First-principles data

calcium ferrite (CaFe2O4)
functional: r2SCAN+U
net spin moment: 0.00 μB per atom

B2CaO6Sn (space group #176)
functional: r²SCAN
calculated Eg^dir: 4.74 eV

SbTi3 (space group #223)
functional: GGA-PBE
modulus of elasticity in shear: 24 GPa
Young's modulus (Y): 67 GPa

BiBrO2Pb (space group #63)
functional: r²SCAN
net spin moment: 0.00 μB per atom